alpha-quartz germanium(IV) oxide (P3₁21), Pt at an interstitial site (Ptᵢ); r²SCAN with HSE06 band edges (remark: a lower state may be missing; a further charge may be stable); highest stable charge: 3 e; lowest stable charge: 0.00 e
luzonite-type Ga₃AlAs₄, Mo-on-Ga substitution (Mo_Ga), an ordered alloy; r²SCAN with HSE06 band edges (remark: a further charge may be stable); highest stable charge: 1 e; lowest stable charge: -1 e